Calculated properties

FeBr$_{2}$, sheet, +2% in-plane biaxial strain by PBE -> near-Fermi-level density of states (DOS, window half-width ≈ 0.2 eV) 1.064 states/eV per atom, spin polarization near E$_{F}$ -100 %, max. atomic spin moment m$_{s}$ 3.508 Bohr magnetons, E$_{strain}$ 5.837 meV per atom, average in-plane stress (tensile positive) 0.805 N/m
hexagonal Gd$_{2}$O$_{3}$ by PBE -> max. atomic spin moment m$_{s}$ 6.775 Bohr magnetons
rhombohedral Al$_{4}$HfZrC$_{5}$ in No. 160 by PBE -> near-Fermi-level density of states (DOS, window half-width ≈ 0.4 eV) 0.155 states/eV per atom
hexagonal MgZnGeSb$_{2}$ in No. 187, P = 1.5 GPa by r2SCAN -> near-Fermi-level density of states (DOS, window half-width ≈ 0.2 eV) 0.348 states/eV per atom
BaSrHf2O6 in P4/mmm, P4/mmm order with 67% unlike pairs by SevenNet-l3i5 (machine-learned potential) -> volume per atom 14.5 Å3/atom
tetragonal NaNbO$_{3}$ in No. 99 by PBEsol -> relative energy vs. the Pm-3m polymorph -7.13 meV per atom
hexagonal TiO$_{2}$ in No. 181, -2% biaxial strain parallel to (0001) by PBEsol (remark: doubtful) -> hole effective mass m$_{h}$* harmonically averaged over directions 1.668 m_e; vs experiment: unstrained TiO2 (anatase, I41/amd): hole mass 0.8 m_e (298 K)
monoclinic SbGaSe$_{2}$Te in No. 8, ε$_{biax}$ = +2% in the (100) plane, all other strains zero by PBE+D3(BJ) -> E$_{strain}$ 6.222 meV per atom, ⟨σ$_{∥}$⟩ (tension positive) 2.062 GPa